First-principles data

r2SCAN meta-GGA run on Zr₃IrRh₂Zn₃ (10-10) (P-62m, hexagonal), film 12.6 angstroms in thickness finished: workfunction = 3.9 eV
r2SCAN meta-GGA run on Ir₅Co (10-10) (P-62m, hexagonal), film 12.1 angstroms in thickness (remark: not the ground state) finished: total magnetic moment per atom = 0.4 μB/atom
MS1 run on ZrPdSi (10-10) (P-62m, hexagonal), film 22.8 angstroms in thickness (remark: doubtful: it includes the strain energy of another functional's geometry) finished: γ_surf = 2.3 J m⁻²
r²SCAN+rVV10 run on LaMnOTe₂ (C2/m, monoclinic), I(Te) (3-fold site), 1 in every 12 substituted (remark: not the ground state) finished: DOS within ~0.4 eV of E_F = 0.214 states/eV per atom, M_tot per cell = 25.67 μ_B, largest atomic spin magnetic moment = 4.177 μ_B